formula & symmetry & system & expt. & functional & remark & calculated smallest direct gap [eV] \\
\hline
CsLiI2 & P4/nmm, no. 129 & -3% uniaxial deformation along [001] & - & HSE06 & - & 5.174 \\
aluminum monoxide & Immm, no. 71 & - & - & HSE06 & - & 3.175 \\
In2GaAlP4 & I-4, no. 82 & - & - & r2SCAN0 & - & 3.152 \\
Ge3Se4O2 & P1, no. 1 & -2.4% (010) biaxial strain & - & DD-r2SCANH & - & 2.754 \\
cadmium orthosilicate & P-3m1, no. 164 & lattice parameters set to Zn2SiO4 values & - & DD-r2SCANH & - & 5.608 \\
tin dioxide & Pbca, no. 61 & +1.5% biaxial strain parallel to (001), zero out-of-plane strain & SnO2 (P42/mnm): band gap 3.6 eV (n-type) & CAM-B3LYP & doubtful: this method may have relaxed the cell to another structure than the given one & 5.191 \\
lithium metatitanate & Cmmm, no. 65 & lattice parameters set to Li2ZrO3 values & - & TPSS & doubtful: the cell isn't fully relaxed & 2.249 \\
Cd2Zn2S3Te & P3m1, no. 156 & lattice parameters set to Mg2Zn2S3Te values & - & HSE06 & - & 0.525 \\
Mg2CdZn3S6 & P3m1 & - & - & mTASK & - & 2.264 \\
TiSnPtSe6 & P3m1, no. 156 & - & - & r2SCAN+rVV10 & doubtful: the gap is so narrow that the bands may be crossed or inverted & 0.276 \\
NaLi2As & R3m, no. 160 & - & - & LDA & - & 0.270 \\
LiCaAs & P-6m2 & - & - & PBEsol0 & - & 2.658 \\